Calculated properties

Crystal & Symmetry & Case & Method & Remark & Calculated band gap [eV] & experiment \\
\hline
BrCd2Sb3 & C2/c, monoclinic & - & HSE06 & - & 1.35 & - \\
AuNaSe2 & C2/m, monoclinic & - & HSE06 & - & 0.00 & - \\
Fe5Sn3 & Cmcm, orthorhombic & - & PBE & - & 0.00 & - \\
tetragonal YOCl & P4/nmm & - & rev-vdW-DF2 & - & 5.00 & - \\
LiAlO2 & Pna21 & - & HSE06 & - & 6.89 & - \\
La2CoMnO6 & P21/c & - & HSE06 & - & 2.68 & - \\
FGaO & Pmmn, orthorhombic & - & HSE06 & - & 5.08 & - \\
CsFeSeF & Ima2 & - & r2SCAN & - & 0.87 & - \\
CrF7RbZr & Amm2, orthorhombic & - & r2SCAN+U & - & 1.73 & - \\
AgBiTe2 & P3m1, trigonal & - & HSE06 & - & 0.83 & AgBiTe2 (rocksalt (B1), Fm-3m): band gap = 0.3 eV \\
ClCsO4 & P4/nmm, tetragonal & - & r2SCAN & - & 6.47 & - \\
Cl2Ni & Imm2, orthorhombic & - & r2SCAN+U+rVV10 & - & 2.26 & Cl2Ni (phase not stated): band gap = 4.7 eV (charge-transfer gap) \\
alpha-Cl2Pd & - & - & HSE06 & - & 2.32 & - \\
Hf2LiN3 & Cmcm, orthorhombic & - & GW (G0W0@r2SCAN) & - & 1.66 & - \\
half-Heusler CoGeNb & - & - & HSE06 with spin-orbit coupling & - & 1.62 & - \\
CdTe & P-3m1, trigonal & - & HSE06 & - & 1.54 & CdTe (β, F-43m): band gap = 1.44 eV (300 K) \\
BaBeO6Si2 & P21, monoclinic & start: r²SCAN & GW (G0W0@r2SCAN) & - & 8.42 & - \\
BaN4SiW & I-4, tetragonal & - & HSE06 & - & 3.63 & - \\
BCs3O3 & P63/m, hexagonal & - & HSE06 & - & 3.08 & - \\
GeIrMn6 & Fm-3m, cubic & - & r2SCAN & - & 0.00 & - \\
In2Mg2Te5 & C2, monoclinic & - & PBE & - & 1.15 & - \\
DyO2Rb & R-3m, rhombohedral & - & r2SCAN & 4f levels left out & 4.10 & - \\
NiRuSi2Y & I-4m2, tetragonal & - & r2SCAN & - & 0.00 & - \\
CdClO2Tl & C2/m, monoclinic & - & DD-RSH-CAM with spin-orbit coupling & - & 2.78 & - \\
cementite-type PPd3 & - & - & r2SCAN & - & 0.00 & band gap = 0 eV (Fe3C type, oP16, a metal, no gap) \\
Rb2SeCl2F4 & I4/mmm & - & HSE06 & - & 3.80 & - \\
InMnY & Amm2, orthorhombic & - & r2SCAN & - & 0.00 & - \\
GeMn3O6 & R3, rhombohedral & - & r2SCAN+U & - & 1.21 & - \\
AuLi2Mg & F-43m, cubic & - & r2SCAN & - & 0.00 & - \\
GeS2 & I-42d, tetragonal & - & r2SCANh & - & 3.67 & GeS2 (phase not stated): band gap = 3.4 eV \\
BaGaHSi & P-3m1, trigonal & - & r2SCAN & - & 0.14 & - \\
(AsCl3)(BrCl) & P1 & - & r2SCAN+D4 & - & 2.64 & - \\